crystal, space group, case, functional, result
NH4AlGeO4, Cc, -, r2SCAN meta-GGA, "electron density-of-states effective mass 0.46 m0; m*_DOS,h 5.01 m0; closest approach in energy of the next band to the lowest conduction band in the vicinity of the CBM 1.73 eV; lightest principal electron mass 0.45 m0; maximum directional electron effective mass 0.47 m0; magnitude of the exchange splitting of the conduction band edge 0.00 eV"
Mg5Zn(NO3)(OH)7F4, P21, -, r²SCAN+rVV10, bulk elastic modulus 49 GPa
Zr2Rh2GeTe, P-4m2, "gap: HSE06, wavelength: 365, period: 100, width: 30, height: 150", "Meep, on PBEsol with the gap of HSE06", WGP extinction ratio at 365 nm 47.7 dB; TM transmittance of the wire-grid polarizer at 365 nm 60 %
Ti3V2Sn3, P63/mcm, (10-11) surface, r2SCAN meta-GGA, surface formation energy 1.55 J m-2
Cr2Nb8Mo4O7, P4/mmm, -, "r²SCAN, with independent particles", extinction coefficient κ of the film at a wavelength of 365 nm 2.82; real part of the film's complex refractive index at 365 nm 2.88
Si12C13P, I-4, (231) surface, r2SCAN meta-GGA, surface formation energy 3.45 J m-2
TmPdSn, Pnma, (101) surface, r2SCAN meta-GGA, workfunction 3.54 eV
ordered Hf0.5Zr0.5Cu, "P4mm, tetragonal", -, "r²SCAN, quasi-harmonic to first order", "r2SCAN-calculated average linear thermal expansivity at T = 300 K 9.9 ppm/K; r²SCAN mean coefficient of linear thermal expansion (CLTE) between 300 and 1000 K 10.3 ppm/K; Grüneisen γ (300 K, r²SCAN) 1.58; (∂P/∂T)_V at 300 K (r2SCAN) 3.75 MPa/K"